{"formula": "GaN with an Y2Zr2O7 overlayer", "xc": "r²SCAN", "remark": "a learned potential made the glass", "insulator density [g/cm³]": 5.109, "insulator's optical permittivity": 4.062}
{"formula": "tetragonal AlGaAs2(112) [zincblende (110)]/tetragonal CuGaSe2(110) interface, fit 2", "xc": "r²SCAN+rVV10", "remark": "not checked against measurements", "valence offset (film less substrate) [eV]": -0.23, "conduction offset (film less substrate) [eV]": 0.57}
{"formula": "YS on SiGe(110)", "xc": "r²SCAN with HSE06 band edges", "remark": "this method failed its lab check", "electron barrier [eV]": 0.92, "hole barrier [eV]": 0.11}
{"formula": "Co3Mn deposited on ZrO2", "xc": "r²SCAN", "remark": "a learned potential made the glass; this method failed a lab check: effective work function on HfO₂", "effective work function [eV]": 4.342}
{"formula": "tetragonal MnIr(112) deposited on tetragonal HgCdTe2(112) [zincblende (110)]", "xc": "r²SCAN+rVV10", "shortest distance across [Å]": 2.65, "interface dipole [eV]": 0.01}
{"formula": "tetragonal ZrH2(101) deposited on tetragonal PbTiO3(100)", "xc": "r²SCAN+rVV10", "remark": "this method failed a lab check: work of separation", "work of separation [J/m²]": 1.87}
{"formula": "Sr5Si3 on Ge(001)", "xc": "r²SCAN with HSE06 band edges", "electron barrier [eV]": 0.27, "hole barrier [eV]": 0.38}
{"formula": "GaS monolayer contacted by Tl(0001)", "xc": "r²SCAN+rVV10", "unrelaxed work of separation [J/m²]": 0.331, "spacing [Å]": 3.175, "work function of the contact [eV]": 3.622, "change of vacuum level on adding the sheet [eV]": 0.238}
{"formula": "W on top of GaN(0001)", "xc": "r²SCAN with HSE06 band edges", "remark": "this method failed its lab check", "electron barrier [eV]": 0.40, "hole barrier [eV]": 2.75, "measured": "W on GaN: Schottky barrier for electrons 0.68 eV (298 K, recessed anode on AlGaN/GaN diode, metal contacts GaN channel sidewall, I-V)"}
{"formula": "ZrPt3 on top of GaN(000-1)", "xc": "r²SCAN", "interface energy [J/m²]": 1.10}
{"formula": "ScB2 on Ge(001)", "xc": "r²SCAN", "interface energy [J/m²]": 1.58}
{"formula": "rhombohedral LaAlO3(11-20) deposited on monoclinic InTaO4(110)", "xc": "r²SCAN+rVV10", "work of separation [J/m²]": 2.02, "shortest distance across [Å]": 1.91, "interface dipole [eV]": 0.25}